Computed values

1. diamond-cubic germanium, Al(Ge)–C(Ge), most stable geometry for each charge state: HSE06 isotropic principal value of the elastic dipole (positive if it expands the crystal) (charge -1, Fermi level at the valence band top) -12.2 eV